Crystal	Symmetry	System	Functional	Volume [A^3/atom]
rhombohedral GeSnTe2	R-3m, #166	-	SevenNet-l3i5 (machine-learned potential)	30.0
rhombohedral C2N3Zr5	R-3m, #166	-	LAK	12.8
cubic In4PSb3	P-43m, #215	uniaxial [110] strain of +1.5%	DFT (LDA)	31.3
monoclinic Al2GaN4Y	C2/m, #12	-	PET-MAD-S 1.6 (machine-learned potential)	10.1